{"compound": "ScGeTaN4", "space_group": "P4_1", "method": "a learned potential, harmonic, on a structure that the potential relaxed and DFT didn't", "lowest optical phonon at Γ (negative if imaginary) by a learned potential [cm⁻¹]": 74, "highest phonon at Γ without the LO shift by a learned potential [cm⁻¹]": 832, "lowest phonon among the waves that double the cell (negative if imaginary) by a learned potential [cm⁻¹]": 71, "most imaginary phonon (negative, or 0 if there is none) by a learned potential [cm⁻¹]": 0, "top of the phonon spectrum by a learned potential [cm⁻¹]": 833, "mean phonon frequency by a learned potential [cm⁻¹]": 412}
{"compound": "Nb2VO4", "space_group": "Pnnm", "method": "r2SCAN+U", "largest atomic moment [μB]": 2.21, "magnetisation [T]": 0.00, "lead of parallel spins over the best other order [meV per magnetic atom]": -130}
{"compound": "Sc3Hf4Ir4Pt3Sb7", "space_group": "R3m", "method": "r2SCAN", "density [g/cm³]": 11.48, "energy above competing phases [meV/atom]": 12, "cohesive energy [eV/atom]": 5.95}
{"compound": "NiAs-type IrSn", "method": "Meep, on r2SCAN", "contrast of the mask's dense lines [%]": 92.8, "mask's difference in best focus between two pitches [nm]": 8.6}
{"compound": "LaGaGeO5", "space_group": "Pbam", "system": "(011) surface", "method": "r2SCAN", "surface energy [J/m²]": 1.22}
{"compound": "CdIn5O8 (111) surface", "space_group": "F-43m", "method": "r2SCAN+rVV10", "surface energy [J/m²]": 0.98}
{"compound": "ordered PbSe0.5S0.5", "space_group": "R-3m", "system": "temperature: 900, bands: hse06, carriers: electrons, doping: 19", "method": "perturbation theory (r2SCAN)", "electronic permittivity, as AMSET was given it": 15.9}
{"compound": "InAl2BiSb2", "space_group": "P3m1", "method": "r2SCAN+rVV10", "highest vibration at Γ, without the longitudinal shift [cm⁻¹]": 320, "frequency of the strongest infrared line [cm⁻¹]": 294, "share of the strongest infrared line in the strength of all [%]": 41, "strength of the strongest infrared line [km/mol per formula unit]": 449, "strength per volume of all the infrared lines [km/mol per Å³]": 5.75}
{"compound": "orthorhombic ZnGeN2", "method": "r2SCAN+rVV10", "density [g/cm³]": 6.12, "energy above competing phases [meV/atom]": -235, "cohesive energy [eV/atom]": 4.23}
{"compound": "B22P3S4", "space_group": "R-3m", "method": "r2SCAN with the gap of HSE06, with independent particles", "highest principal long-wave refractive index": 2.56, "energy of the single oscillator that stands for its dispersion [eV]": 7.9}
{"compound": "ScTc2", "space_group": "Fd-3m", "method": "r2SCAN", "energy of formation [eV per atom]": -0.29}
{"compound": "Ba2SrFeMo2O9", "space_group": "P4mm", "method": "r2SCAN", "density [g/cm³]": 6.38, "cohesive energy [eV/atom]": 5.74, "states at Fermi level [per eV per atom]": 0.14}